Calculated properties

binary-encounter-Bethe (BEB) theory on Hartree-Fock orbitals with an ωB97M-V threshold gives gaseous BMe2(OAc) (name: (acetato)dimethylborane) (remark: this method missed its lab check) a maximum total electron-impact ionization cross section of 14.0 Å². binary-encounter-Bethe (BEB) theory on Hartree-Fock orbitals with an ωB97M-V threshold gives gaseous Si(CF3)Cl2 (name: dichloro(trifluoromethyl)silicon) (remark: this method missed its lab check) a maximum total electron-impact ionization cross section of 12.1 Å². binary-encounter-Bethe (BEB) theory on G0W0 levels//ωB97X-D3(BJ) gives gaseous GaF(OH) (name: fluoro(hydroxo)gallium) (remark: this method missed its lab check) a maximum total electron-impact ionization cross section of 6.31 Å². binary-encounter-Bethe (BEB) theory on Hartree-Fock orbitals with an ωB97M-V threshold gives gaseous SiCl2(OiPr) (name: dichloro(isopropoxo)silicon) (remark: this method missed its lab check) a maximum total electron-impact ionization cross section of 17.5 Å². binary-encounter-Bethe (BEB) theory on G0W0 levels//ωB97X-D3(BJ) predicts that gaseous ZnEt(NiPr2) (name: (diisopropylamido)(ethyl)zinc) (remark: this method missed its lab check) has a maximum total electron-impact ionization cross section of 29.1 Å². binary-encounter-Bethe (BEB) theory on G0W0 levels//ωB97X-D3(BJ) gives gaseous InMe2(SiH3) (name: dimethyl(silyl)indium) (remark: this method missed its lab check) a maximum total electron-impact ionization cross section of 16.1 Å². binary-encounter-Bethe (BEB) theory on G0W0 levels//ωB97X-D3(BJ) predicts that gaseous Mo(CO)2(NH3) (name: amminedicarbonylmolybdenum) (remark: not checked against measurements; a ground state's spin is unsure) has a maximum total electron-impact ionization cross section of 18.7 Å² and an electron energy at which the ionization cross section peaks of 72 eV. binary-encounter-Bethe (BEB) theory on Hartree-Fock orbitals with an ωB97M-V threshold gives gaseous GeF2(NH2)2 (name: diaminodifluorogermane) (remark: this method missed its lab check) a maximum total electron-impact ionization cross section of 8.95 Å². binary-encounter-Bethe (BEB) theory on G0W0 levels//ωB97X-D3(BJ) gives gaseous CuCp (name: (cyclopentadienyl)copper) (remark: not checked against measurements) a maximum total electron-impact ionization cross section of 16.0 Å² and an electron energy at which the ionization cross section peaks of 84 eV. binary-encounter-Bethe (BEB) theory on Hartree-Fock orbitals with an ωB97M-V threshold gives gaseous PtCp2 (name: bis(cyclopentadienyl)platinum) (remark: not checked against measurements) a maximum total electron-impact ionization cross section of 28.4 Å² and an electron energy at which the ionization cross section peaks of 73 eV. binary-encounter-Bethe (BEB) theory on Hartree-Fock orbitals with an ωB97M-V threshold predicts that gaseous TeH(CF3) (name: hydrido(trifluoromethyl)tellurium) (remark: this method missed its lab check) has a maximum total electron-impact ionization cross section of 8.76 Å². binary-encounter-Bethe (BEB) theory on Hartree-Fock orbitals with an ωB97M-V threshold gives gaseous SnHBr2 (name: dibromohydridotin) (remark: this method missed its lab check) a maximum total electron-impact ionization cross section of 12.2 Å².